Compound & Space group & System & Theory & Phonon frequency below which 50% of the heat is carried for a grain size of 100 nm [cm⁻¹] & Phonon frequency below which 90% of the heat is carried for a grain size of 100 nm [cm⁻¹] \\
\hline
burnt lime (CaO) & P63/mmc & temperature: 300 K & r2SCAN meta-GGA & 180 & 277 \\
Zr4O5N2 & I4cm & temperature: 300 K & r2SCAN meta-GGA & 79 & 235 \\
Sr6Ni5O15 & R32 & temperature: 600 K & r²SCAN+U & 58 & 385 \\
zircon erbium vanadate & - & temperature: 300 K & r2SCAN meta-GGA & 79 & 300 \\
CuTi2O2(PO4)2 & P21/c & temperature: 300 K & r2SCAN meta-GGA & 87 & 320 \\
BaNi(PO4)2 & P-3 & temperature: 300 K & r²SCAN+U & 107 & 390 \\
NiGaV3Se8 & R3m & at 600 K & r2SCAN meta-GGA & 43 & 89 \\
YBiO3 & Pnma & temperature: 300 K & r2SCAN meta-GGA & 71 & 204 \\
ZnFeCrO4 spinel & Imma & temperature: 300 K & r²SCAN+U & 101 & 256 \\
Al5As2PSe3 & Pmm2 & temperature: 600 K & r2SCAN meta-GGA & 78 & 151 \\
SrFeTeO6 & C2 & temperature: 600 K & r²SCAN+U & 76 & 301 \\
RhAsS & P213 & temperature: 300 K & r2SCAN meta-GGA & 107 & 177 \\
CaAg2P4O12 & P4/nbm & temperature: 600 K & r2SCAN meta-GGA & 110 & 639 \\
hexagonal MnScO3 & - & temperature: 600 K & r²SCAN+U & 99 & 266 \\
La3O3S & R-3 & temperature: 600 K & r2SCAN meta-GGA & 62 & 125 \\
LaScTe3 & Pnma & at 600 K & r²SCAN+rVV10 & 38 & 129 \\
BaCaPb & Pnma & temperature: 300 K & r2SCAN meta-GGA & 40 & 60 \\
Ba2YCu5S6 & C2/m & temperature: 300 K & r2SCAN meta-GGA & 42 & 119 \\
pentalithium aluminate (Li5AlO4) & Pmmn & temperature: 300 K & r2SCAN meta-GGA & 129 & 300 \\
stillwellite-type PrGeBO5 & P31 & temperature: 300 K & r2SCAN meta-GGA & 70 & 433 \\
Sr2(CN2)F2 & P-3m1 & at 300 K & r2SCAN meta-GGA & 83 & 171 \\
ZnNi2O4 & I41/a & temperature: 300 K & r²SCAN+U & 104 & 266 \\
brownmillerite-type La2Co2O5 & - & temperature: 300 K & r²SCAN+U & 57 & 209 \\
MgFeScO4 & Imma & temperature: 600 K & r²SCAN+U & 116 & 287 \\